Calculated properties

We ran hybrid DFT (HSE06) on an interfacial O-vacancy–2F complex at the Al2O3/GaAs(001) interface with As termination (1.8 Å into the amorphous Al2O3 from interface 1, the upper As-terminated (001) face of GaAs against Al2O3) (remark: one site in one model; shallow levels aren't counted) and found that its charge state with the lowest formation energy at every Fermi level in the GaAs gap is 0.00 e.